Simulation summary

* YCu₅S₄ (Cc, monoclinic): r2SCAN+rVV10 calculated minimum direct energy gap 1.38 eV
* Y₃ScO₆ (Ia-3, cubic): DFT-r2SCAN ρ 4.79 g/cm^3, energy relative to competing phases 29 meV/atom, cohesive energy 7.19 eV/atom
* ErMn₂ (P6₃/mmc, hexagonal): DFT-r2SCAN heat of formation -0.1 eV/atom
* YMnO₃ (yttrium manganite) (P6₃cm, hexagonal): DFT-r2SCAN (remark: the magnetic order is undecided) maximum atomic magnetic moment μ_max 3.17 μ_B, volume magnetization μ0M 0.25 T, lowest energy among non-FM spin configurations, referenced to FM -39 meV per magnetic atom [experiment: ordered moment = 3.5 μB (hexagonal YMnO3 type, for Mn, neutron diffraction); YMnO3 (hexagonal, P63cm): saturation moment per atom = 0.04 μB (in a saturating field, average per Mn over oxygen-deficient strained film on Al2O3 with coexisting ferromagnetic and antiferromagnetic regions, SQUID magnetometry)]
* Al₃C₂ (P-3, trigonal): DFT-r2SCAN ρ 2.88 g/cm^3, energy relative to competing phases 30 meV/atom, cohesive energy 5.38 eV/atom, Fermi-level density of states 0.07 per eV per atom
* Mg₂FeAlMo₂O₈ (Pmma, orthorhombic): r2SCAN+U maximum atomic magnetic moment μ_max 3.77 μ_B, volume magnetization μ0M 0.00 T, lowest energy among non-FM spin configurations, referenced to FM -180.6 meV per magnetic atom
* CaMnHf₂Se₆ (Cmc2₁, orthorhombic): DFT-r2SCAN heat of formation -1.5 eV/atom
* BaLaTiNbO₆ (P-43m, cubic): DFT-r2SCAN average volume per atom 13 Å^3/atom
* Mn₂Sc₂Se₅ (C2/m, monoclinic): r2SCAN+rVV10 net magnetic moment μ 0.0 Bohr magnetons per atom
* Sb₂SiTe₄ (R-3m, rhombohedral): HSE06 with spin-orbit coupling calculated band gap 0.0 eV
* NiFe2O4 (P4122): DFT-HSE06 calculated band gap 3.0 eV
* Zn3TiO5 (Pmn21): DFT-r2SCAN ρ 5.42 g/cm^3, energy relative to competing phases 31 meV/atom, cohesive energy 4.77 eV/atom
* Co₈Pd (I4/mmm, tetragonal): DFT-r2SCAN average volume per atom 11 Å^3/atom
* CoCrZrO5 (P21/c): r2SCAN+U average volume per atom 10 Å^3/atom
* FeGaAlRhO6 (Cm): r2SCAN+U maximum atomic magnetic moment μ_max 3.99 μ_B, volume magnetization μ0M 0.00 T, lowest energy among non-FM spin configurations, referenced to FM -12 meV per magnetic atom
* PtSiO₄ (P-31m, trigonal): DFT-r2SCAN net magnetic moment μ 0.0 Bohr magnetons per atom
* Ge2C (C222): DFT-r2SCAN ρ 4.64 g/cm^3, energy relative to competing phases 112 meV/atom, cohesive energy 5.01 eV/atom, Fermi-level density of states 0.03 per eV per atom
* Zn₂OS (P2₁, monoclinic): r2SCAN+rVV10 ρ 4.77 g/cm^3, energy relative to competing phases 41 meV/atom, cohesive energy 3.60 eV/atom
* Sr2InSbO6 (P21/c): DFT-r2SCAN ρ 6.30 g/cm^3, cohesive energy 4.98 eV/atom [experiment: Sr2InSbO6 (cubic, Fm-3m): density = 6.34 g/cm³]
* FeGa3O6 (C2/c): r2SCAN+rVV10 compression modulus 189 GPa
* GaTi₂SiN₅ (P-1, triclinic), spin-paired calculation: DFT-r2SCAN average volume per atom 11 Å^3/atom
* Ag₂ZrGa (Cmcm, orthorhombic): DFT-r2SCAN average volume per atom 18 Å^3/atom
* InHfSbS5 (Cm): r2SCAN+rVV10 heat of formation -0.9 eV/atom
* BaCu6Ga6 (P4/mbm): DFT-r2SCAN net magnetic moment μ 0.0 Bohr magnetons per atom